Calculated properties

non-crystalline In-Zn oxide of metal composition In:Zn = 1:5, O atom (neighbours Zn at 1.90 Å (which has 4 O), Zn at 1.95 Å (4 O), In at 2.06 Å (5 O); 2.81 Å from the defect) at an O vacancy holding two H (charge 0; as two H on metals; the missing O was bonded to 4 Zn; nearest metals Zn at 1.9 Å, Zn at 1.9 Å, Zn at 2.3 Å, Zn at 2.4 Å and Zn at 3.1 Å) | r²SCAN ΔSCF (remark: not checked against measurements; a learned potential made the glass) | O 1s core-level binding energy shift relative to the O average in the defect-free film: -0.67 eV
barium fluoride (BaF$_2$) in Fm$\bar{3}$m, #225, cubic fluorite phase, [111] tensile loading, zero lateral and shear stresses | DFT-r2SCAN | minimum phonon frequency over q-points commensurate with a small supercell at a tensile strain of 12.5% (excluding acoustic modes at Γ, imaginary given as negative): 0.98 THz
clean (111) surface of Au, reaction WF6 → WF5* + F* (dissociative adsorption), 1.16 nm² simulation cell | transition-state theory on rev-vdW-DF2//r²SCAN+rVV10 (remark: r2SCAN+rVV10 missed its lab check on barriers) | log10(k/s⁻¹) from the adsorbed state at 300 °C: -7.5 | log10(k/s⁻¹) from the adsorbed state at 400 °C: -4.6
(2×1)-reconstructed Si(100) surface with each dimer atom capped by a single H, band of the bend of CH bonded to two C (mixed with the C-C stretch of CH bonded to two C; the 2nd highest in wavenumber of 9 such; one mode per cell) at the reacting site after the step Si-H* + SiPh(OMe)3 → Si-SiPh(OMe)2* + MeOH, slab model with a cell area of 1.2 nm² | DFT-PBEsol (remark: the product may have lower forms) | ν̃_harm: 1414 cm-1
Re in P63/mmc, C migration by the interstitial mechanism | RPBE on rescaled r²SCAN geometries (remark: the same calculation in r2SCAN missed its lab check on diffusivities) | E$_m$ in the (001) plane (w/o ZPE): 2.39 eV | diffusion barrier in the (001) plane with r2SCAN zero-point correction: 2.35 eV
corundum (Al$_2$O$_3$), Y–Y defect pair ($\mathrm{Y_{Al}}$–$\mathrm{Y_{Al}}$), charge -1, spin 1/2, about C1 symmetry, nucleus: Y with 7 O at 2.09 to 3.02 Å, part of the defect, 3.25 Å from the atom with the most spin | PBEsol on HSE06 geometries (remark: hardly checked against measurements for such a metal; the orbital term is left out, and may be large; the isotropic part lacks core polarization) | ⁸⁹Y Fermi contact coupling a$_{iso}$: -33.9 MHz | ⁸⁹Y dipolar hyperfine coupling constant T (A∥ = A$_{iso}$ + 2T): -2.97 MHz
tungsten selenide (WSe$_2$) in P6$_3$/mmc, #194, cleavage on the (0001) plane, 2H stacking, split between two selenium planes initially separated by 3.25 Å | rev-vdW-DF2 on rescaled r²SCAN+rVV10 geometries (remark: not checked against measurements) | relaxed W$_{sep}$ (1×1 cell, total for the two surfaces): 0.316 J/m² | sum of the unrelaxed surface energies of the two cleavage faces (γ$_1$ + γ$_2$): 0.316 J/m² | peak traction for rigid separation, estimated at the r2SCAN+rVV10 peak opening: 1.52 GPa
the gas-phase ligand exchange ReF6 + BH3 → ReHF5 + BH2F | PBE0-D3(BJ)//ωB97X-D3(BJ) (remark: not checked against measurements; strong spin-orbit coupling is left out) | ΔH$_{rxn}$ at 298 K: -64.1 kJ/mol
excess Zn atom in non-crystalline Ti$_{35}$Al$_{15}$N$_{50}$, atom relaxed after insertion at the largest voids, unweighted mean over sites | DFT-r2SCAN (remark: this method missed its lab check; a learned potential made the glass; single hops understate the barrier to diffusion) | minimum single-hop barrier: 1.26 eV | dissolution energy at the saddle point of the lowest-barrier hop, relative to bulk Zn: 2.67 eV
titanium aluminum nitride (Ti$_2$AlN) in P6$_3$/mmc, #194, Cl interstitial defect ($\mathrm{Cl_{i}}$), in equilibrium with Cl$_2$ at 1 bar, compound phases excluded | RPBE on rescaled r²SCAN geometries (remark: not checked against measurements) | log10 of the equilibrium concentration of dissolved Cl in atoms per host atom at 100 °C: -37.4 | log10 of the equilibrium concentration of dissolved Cl in atoms per host atom at 400 °C: -23.1 | log10 of the equilibrium concentration of dissolved Cl in atoms per host atom at 800 °C: -16.4
clean (0001) surface of ruthenium, band of the symmetric C-H stretch of CH3 bonded to C (2 modes per cell) at the reacting site after the step SiH3(NiPr2) → SiH3* + NiPr2*, slab model with a cell area of 1.0 nm² | rev-vdW-DF2 (remark: such values missed their lab check in r2SCAN+rVV10; the product may have lower forms) | harmonic freq. (intensity-weighted avg.): 2950 cm-1
clean (110) surface of tungsten, Cl atom (bonded to 3 W of the surface; one of 2 alike) of the adsorbed product of the step WCl4* → WCl3* + Cl* (earlier: WCl5 dissociates at its bond to Cl), surface concentration Γ = 0.88 nm⁻² | RPBE ΔSCF on r²SCAN+rVV10 geometries (remark: not checked against measurements; the product may have lower forms) | BE(Cl 2p3/2) + Φ(adsorbate-free surface) − BE(Cl 2p3/2, Cl bonded to H in HCl gas): -3.09 eV
aqueous cleavage of the Ge-O bond of Ge(GeH3)(OH)2-OGeH3 (a cluster model of germanium's native oxide) by F⁻, 3 additional explicit water molecules, 1 M etchant, associative mechanism | r²SCAN-D4/SMD//B3LYP-D4 (remark: this method missed its lab check) | Gibbs energy change ΔG for forming the prereaction complex from the separated reactants at 25 °C: 18.5 kJ/mol | G$_{rel}$ of the 1st TS (forming Ge–F bond, 25 °C, zero at separated reactants): 39.1 kJ/mol | Gibbs free energy of the intermediate (adduct) relative to the separated reactants at 25 °C: 26.3 kJ/mol | G$_{rel}$(TS2) at 25 °C (Ge–O bond rupture, isolated reactants = 0): 63.1 kJ/mol | ΔG of the product complex vs. separated reactants (25 °C): 31.3 kJ/mol
oxygen-doped 2H-MoTe$_2$ (P63/mmc) at a doping concentration of 1.6×10²¹ cm⁻³ (6.25% of Te sites), bulk layered host at its undoped r2SCAN+rVV10 lattice constants, regularly spaced neutral dopants, without spin-orbit effects | TASK on r²SCAN+rVV10 geometries (remark: the same calculation in HSE06 missed its lab check; other states lie between the host-like edges) | calculated bandgap shift upon doping, measured between the host-like band edges: -0.250 eV
V_Ga near the interface of pseudomorphic Al$_{0.5}$Ga$_{0.5}$N on GaN(0001), distance 4.1 Å into the Al$_{0.5}$Ga$_{0.5}$N from interface 1, Ga-face GaN(0001) against Al$_{0.5}$Ga$_{0.5}$N, site coordinated by 4 N | DFT-r2SCAN (remark: one site in one model; one charge is only metastable; the defect moves or rebonds away from this site; a broken-symmetry spin state; the same calculation in HSE06 missed its lab check) | (+2/+1) charge transition level above the VBM of GaN: -0.64 eV
Ru$_2$Al$_3$ intermetallic in I4/mmm, #139, free-standing 2.86 nm thick (001) film, 20 atomic layers, Al termination top and bottom, bulk-truncated d$_{12}$(Al–Ru) = 1.26 Å | RPBE on rescaled r²SCAN geometries (remark: not checked against measurements) | formation energy per atom relative to the parent bulk crystal at 0 K: 0.072 eV/atom | energy relative to bulk, normalised to the nominal surface area (T = 0 K): 1.18 J/m²
bare TiN(100), surface Ti atom (bonded to H and 5 N; 0.1 Å below the adsorbate-free surface's top heavy atom) beside intact adsorbed AlHMe2, coverage 0.86 per nm² | RPBE ΔSCF on r²SCAN+rVV10 geometries (remark: its lab check passed, but had no case like this) | ΔE$_B$(Ti 2p3/2) relative to the substrate line: -0.01 eV
4H-SiC, substitutional Ir on the Si site ($\mathrm{Ir_{Si}}$), 4H polytype, charge -1, spin 1, on the hexagonal site of Si, about Cs symmetry, nucleus: Si with 4 C at 1.85 to 1.90 Å, 3.11 Å from the atom with the most spin, mean of 2 alike | DFT-HSE06 (remark: the ground state is unsure; the isotropic part lacks core polarization) | Fermi-contact hyperfine coupling a for silicon-29: -14.0 MHz | anisotropic ²⁹Si hyperfine constant b (A∥ = a + 2b): -0.70 MHz
free-standing rutile (P42/mnm) SnO$_2$(110) slab with 6 cation layers, 2 In_Sn and 1 V_O in a bare 2×1 cell of 43 Å², dopants in the first subsurface cation layer | LDA on r²SCAN+rVV10 geometries (remark: the same calculation in r2SCAN+rVV10 missed its lab check) | In segregation energy relative to the film centre, negative when favourable: -0.078 eV per In
SiO$_2$-covered Si(001) (model #3), O dangling bond (backed by one Si) with Cl in place of the O (charge 0; 5.5 Å into the amorphous SiO2 from the interface; nearest its centre are Cl at 0.0 Å, Si at 2.0 Å and O at 2.9 Å) in a stack | PBEsol on HSE06 geometries (remark: atoms' shifts narrowly missed their lab check; one small model of the interface) | defect-induced initial-state Si 2p CLS of a single atom at 2.0 Å from the centre of the defect: 0.66 eV | defect-induced initial-state O 1s CLS of a single atom at 2.9 Å from the centre of the defect: 0.31 eV | defect-induced initial-state O 1s binding-energy shift for one atom 3.0 Å from the defect center (lower-valued of 2 site types at that distance): -0.10 eV | defect-induced O 1s core-level binding energy shift (initial-state approximation, single atom at 3.0 Å from the defect centre, higher-valued of 2 groups there): 0.30 eV | defect-induced initial-state O 1s binding-energy shift for one atom 3.1 Å from the defect center (lower-valued of 2 site types at that distance): -0.45 eV | defect-induced O 1s core-level binding energy shift (initial-state approximation, single atom at 3.1 Å from the defect centre, higher-valued of 2 groups there): 0.31 eV
dried a-SiO$_2$ slab with a free OH coverage of 1.4 nm⁻² and strained Si exposed at the surface, Si atom (bonded to 4 O) of intact adsorbed Si(OEt)4, surface concentration Γ = 0.69 nm⁻² | r²SCAN on r²SCAN+rVV10 geometries (remark: one small patch, and a learned potential made the glass; the surface is metastable, as it has a lower form; at best metastable, as a reacted form is lower) | net Bader charge of the silicon atom in the ground state: 3.19 e | Bader charge of Si with the core hole (hole charge included): 3.40 e | adsorbate Bader electron gain in the core-hole state (overstates charge transfer): 0.09
diamond (space group Fd-3m) doped with 0.781 at.% substitutional tellurium on carbon sites (1.4×10²¹ atoms/cm³), neutral dopant in a 3m configuration, repeated periodically, cell clamped at the dopant-free r2SCAN lattice, SO coupling ignored | TASK on r²SCAN geometries (remark: not checked against measurements; another form is close in energy, and other methods may prefer it) | calculated centre of gravity of the impurity band in the band gap above the top of the valence band: 3.59 eV | calculated lower edge of the impurity band (IB) in the bandgap relative to E$_V$: 3.28 eV | calculated upper edge of the in-gap impurity band relative to the VBM: 3.79 eV | degree of filling of the impurity band in the forbidden gap: 100 % | proportion of the impurity-induced gap states residing on tellurium: 34 % | proportion of the impurity-induced gap states on the tellurium atom's nearest neighbours: 31 %
monoclinic ZrO2 in P21/c, Sc on Zr's site next to Sc on Zr's site, charge 0 | DFT-r2SCAN | Bader charge of one O atom 3.0 Å from the defect center (lower value of the 2 types at that distance): -1.35 e | Bader charge of one O atom 3.0 Å from the defect center (higher value of the 2 types at that distance): -1.28 e | Bader effective charge of an individual O atom at a distance of 3.2 Å from the defect center: -1.36 e | Bader effective charge of an individual Zr atom at a distance of 3.5 Å from the defect center: 2.67 e | Bader effective charge of an individual O atom at a distance of 3.7 Å from the defect center: -1.35 e | Bader effective charge of an individual O atom at a distance of 3.9 Å from the defect center: -1.35 e
non-crystalline In-Ga oxide of metal composition In:Ga = 3:1, O atom (bonded to 4 In at 2.07 to 2.36 Å), melt-quench model no. 5, without defects | DFT-r2SCAN (remark: such values missed their lab check; a learned potential made the glass) | ¹⁷O quadrupole coupling C_Q (eQV_zz/h): 2.27 MHz | asymmetry parameter η of the electric field gradient tensor: 0.82